## β-CuRbC₂, (110) facet, 6.3 Å film
r²SCAN results
electron affinity χ: 2.26 eV

## Zn₂Ge₂TeSe (Pm)
GGA-PBEsol results
near-Fermi-level density of states (DOS, window half-width ≈ 0.4 eV): 0.364 states/eV per atom
mixing enthalpy with respect to P3m1 ZnGeTe and P3m1 ZnGeSe: 9.804 meV atom⁻¹

## Mo2Cr3Fe (R-3m), neutral Cr-on-Fe antisite, 24-atom cell, from the pure elements
HSE results
remark: doubtful: it includes the strain energy of another functional's geometry
formation enthalpy: -0.17 eV

## RuWNb₂O₈ (Cmmm), (010) facet, 10.3 Å film
HSE results
remark: doubtful: it includes the strain energy of another functional's geometry
surface energy γ: 1.10 J m⁻²

## VCo3, (0001) film, about 14 Å thick
GGA-PBEsol results
remark: doubtful
magnetic moment: 0.31 μ_B/atom

## BiInAg (F4̄3m), neutral Bi vacancy, 24-atom cell
r²SCAN results
near-Fermi-level density of states (DOS, window half-width ≈ 0.4 eV): 0.451 states/eV per atom

## CaLa₂CBi (P4/mmm)
optB86b-vdW results
remark: doubtful: it includes the strain energy of another functional's geometry
ΔE_f: -0.56 eV per atom

## mitrofanovite Pt3Te4 (R-3m)
r²SCAN results
near-Fermi-level density of states (DOS, window half-width ≈ 0.4 eV): 0.318 states/eV per atom

## Cu₅Mo (R3̄c), neutral Cu vacancy (next to 9 Cu and 3 Mo), 36-atom cell, Cu-rich
r2SCAN+SOC results
remark: doubtful: it includes the strain energy of another functional's geometry
formation enthalpy: 1.44 eV

## MgPt2Al2 (Pmmn)
r²SCAN results
remark: doubtful: the k-mesh, or the interpolation on it, may be too coarse
lattice parameter along the a axis: 4.201 Å
lattice constant c: 9.200 Å

## Ni₅Ir (P6̄2m), (101̄0) facet, 7.5 Å film
HSE results
remark: doubtful
work function Φ: 3.90 eV

## Hf₈C₃N₂ (C2/m), C-site B (site 2 of 2), 1 in 6
r²SCAN results
lattice parameter along the a axis: 11.26 Å
lattice constant b: 6.503 Å
lattice constant c: 5.655 Å
average bond length at the dopant site (6 nearest neighbors): 2.287 Å
change in average atomic volume: 0.906 %

## AlB2-type ScB₂, Sc-site Mg, 1 in 8
MACE-MPA-0 (machine-learned potential) results
substitutional energy: 2.14 eV

## Y₄Sb₃Bi (Pm3̄m)
PET-OMat-S (machine-learned potential) results
V/N: 30.4 A^3/atom

## Pt₃B (P6₃22), B-site O, 1 in 6
GGA-PBEsol results
near-Fermi-level density of states (DOS, window half-width ≈ 0.4 eV): 0.585 states/eV per atom

## Al₂GaIn₄As₇ (R3m), neutral As-on-In antisite (site 2 of 4), 42-atom cell
r²SCAN results
net spin magnetic moment per cell: 0.000 Bohr magnetons
largest on-site spin moment: 0.000 Bohr magnetons

## Mo₂W₃Ta (P4/mmm)
EAM (force field) results
compression modulus: 265 GPa

## Ga₂IrLa₅ (Pbam), neutral La vacancy (next to 2 Ir), 32-atom cell
r²SCAN results
near-Fermi-level density of states (DOS, window half-width ≈ 0.4 eV): 0.945 states/eV per atom

## TaBiBa₂O₆ (C2/m), Bi-site Cr, 1 in 4
r²SCAN results
substitutional energy: -2.37 eV

## NbKO₃ (Pm)
optB88-vdW results
calculated widest DOS gap near the Fermi level E_F: 2.022 eV
calculated energy gap between occupied and unoccupied states: 2.022 eV

## Ni₃MnS₄ (P4̄3m), S-site N, 1 in 16
r2SCAN+rVV10+SOC results
near-Fermi-level density of states (DOS, window half-width ≈ 0.4 eV): 0.569 states/eV per atom

## WP2 (Cmc21), Bi substituting for W, 1 in 12
HSE results
substitutional energy: 5.77 eV

## RhTiP (P6̄2m), (101̄0) facet, 21.5 Å film
r²SCAN results
work function Φ: 3.71 eV

## Zn₂Ca₃Si₄ (C2/m), (010) facet, 8.2 Å film
GGA-PBEsol results
work function Φ: 3.59 eV

## Y4PdNi (C2/c), (001) surface, 5.1 Å film
r²SCAN results
work function Φ: 2.88 eV

## YNa₂KCl₆ (R3), Cl-site Te (site 1 of 2), 1 in 18
HSE results
lattice parameter along the a axis: 7.222 Å
lattice constant c: 19.75 Å
average bond length at the dopant site (4 nearest neighbors): 3.230 Å
change in average atomic volume: 3.157 %

## IrNiKCl₆ (P312), neutral native Cl interstitial, 27-atom cell, from the pure elements
optB88-vdW results
remark: doubtful: it includes the strain energy of another functional's geometry
formation enthalpy: 0.09 eV

## Ir₂FeTi₃ (P4/mmm)
r²SCAN results
lattice parameter along the a axis: 2.938 Å
lattice constant c: 9.851 Å
density: 11.40 g/cc
nearest-neighbor distance averaged over all atoms: 2.618 Å
separation of the closest pair of atoms: 2.555 Å

## Ir₁₃Ag₂Ta₁₂ (Fmm2), middle pair
GGA-PBEsol results
near-Fermi-level density of states (DOS, window half-width ≈ 0.4 eV): 0.733 states/eV per atom

## akimotoite (MgSiO₃) (R3̄)
B1WC results
calculated widest DOS gap near the Fermi level E_F: 7.834 eV
calculated energy gap between occupied and unoccupied states: 7.834 eV
expt.: MgSiO3 (enstatite, Pbca): band gap 8.8 eV (300 K, normal-incidence specular reflectance)

## Sr2ZnNAs (P21/m), (100) surface, 19.5 Å film
r²SCAN results
ionization potential (IP): 2.24 eV

## ZrHf2Se6 (P-31m)
rev-vdW-DF2 results
remark: doubtful: the gap is so narrow that the bands may be inverted
electron band mass: 0.42 mₑ